DFT results

Compound, Space group, System, Functional, Remark, ΔH_f [eV/atom]
Au6Ag2In, C2/m, -, r2SCAN+SOC, doubtful: it includes the strain energy of another functional's geometry, -0.09
LaPdGeN, No. 129, -, DFT-PBEsol, -, -1.00
AgCuIn2TeS3, No. 8, -, N12, -, -0.33
Sr12Si3GeO4, No. 6, -, DFT (r2SCAN), -, -1.53
In3Al3Se2Te4, No. 8, -, DFT (LDA), doubtful: it includes the strain energy of another functional's geometry, -0.36
Mo4Al3SiGe4, No. 44, -, PET-MAD-S 1.6 (machine-learned potential), -, -0.25
Ta4NbW11, P-4m2, -, r2SCAN+SOC, -, -0.08
half-Heusler TiNiGe, F-43m, -, OFR2, doubtful: it includes the strain energy of another functional's geometry, -0.75
Mg4Zn3O7, No. 160, -, MACE-MPA-0 (machine-learned potential), -, -2.23
Sc2MoO6, P42/mnm, -, r2SCAN+D3(BJ)-ATM, -, -3.09
MgY2HfO6, No. 14, -, MACE-MPA-0 (machine-learned potential), -, -3.52
NaSr4Ta3O12, No. 229, -, r2SCAN+rVV10, -, -3.20
Sr2TaNbO7, Amm2, -, DFT-PBEsol, -, -3.10
Na4SiCN4, No. 12, -, SevenNet-0 (machine-learned potential), doubtful, -0.29
GaAl3As2Sb2, P3m1, -, DFT (r2SCAN), -, -0.36
Zr2Co2Sn, Cmmm, -, DFT (LDA), -, -0.50
ZrTi2N4, No. 63, -, hybrid DFT (HSE06), -, -1.63
TiVGe, No. 62, -, DFT-PBEsol, -, -0.61
scheelite-type LuVO4, I41/a, -, LAK, doubtful: it includes the strain energy of another functional's geometry, -3.32
CoSBr, C2/m, "sheet, 1 layer", hybrid DFT (HSE06), doubtful: it includes the strain energy of another functional's geometry, -0.56
LaAuGaAl2, Imm2, -, hybrid DFT (HSE06), doubtful: it includes the strain energy of another functional's geometry, -0.73
HfPo, No. 194, -, WC, -, -0.12
Ba2ZnAsSb, No. 11, -, r2SCAN+SOC, doubtful: it includes the strain energy of another functional's geometry, -1.10
LaScTiIr2, No. 119, -, r2SCAN+D3(BJ)-ATM, -, -0.85